Computed values

Mo4 Si3 W1 [I4/mcm] by r²SCAN (remark: doubtful: two programs disagree under PBEsol) -> k at 589 nm 2.872
B1 Ta2 [I4/mcm], +4.5% biaxial strain in the (001) plane by r²SCAN (remark: doubtful: two programs disagree under PBEsol) -> k at 589 nm 2.736
ordered In0.8Al0.2P0.8Sb0.2 [Imm2], -3% biaxial strain in the (001) plane by PBEsol (remark: doubtful) -> k at 589 nm 0.473
ordered PbS0.25Se0.5Te0.25 [Cccm] by HSE06 (remark: doubtful) -> k at 589 nm 1.278
Hf2B3 [Cmcm] by PBEsol (remark: doubtful: two programs disagree under PBEsol) -> k at 589 nm 2.479, k at 193 nm 1.955
W3MoO12 [I4mm] by r²SCAN (remark: doubtful) -> k at 589 nm 0.453
Cd4ZnS5 [I-4m2], -2.4% biaxial strain in the (001) plane by HSE06 (remark: doubtful) -> k at 589 nm 0.002
Ag4C4N4Te3S [Pm] by GW (G0W0 from HSE06) (remark: doubtful) -> k at 589 nm 0.000
IrRh6In [P4/mmm], +3% uniaxial strain along [001] by r²SCAN (remark: doubtful: two programs disagree under PBEsol) -> k at 589 nm 5.572
Co4 Ga2 Mg1 Ta1 [P4/mmm] by r²SCAN (remark: doubtful: two programs disagree under PBEsol) -> k at 589 nm 2.678, k at 193 nm 1.979
ordered In0.25Ga0.75P0.25Sb0.75 [Amm2], +1.5% biaxial strain in the (100) plane by PBEsol (remark: doubtful) -> k at 589 nm 1.625
ordered Ge0.5Sn0.5S0.25Te0.75 [P4mm] by LAK (remark: doubtful) -> k at 589 nm 3.660
ordered Cd0.75Hg0.25S0.75Se0.25 [P4/mmm] by PBEsol (remark: doubtful: two programs disagree under PBEsol) -> k at 589 nm 0.406
Ag2 Be1 Ge1 S4 [I-4] by HSE06 (remark: doubtful: two programs disagree under PBEsol) -> k at 589 nm 0.000
Hg1 Se1 [P6_3/mmc] by PBEsol (remark: doubtful) -> k at 589 nm 1.134
Au5 Pd4 [C2/m] by r²SCAN (remark: doubtful: two programs disagree under PBEsol) -> k at 589 nm 3.566, refractive index n (λ = 193 nm) 1.422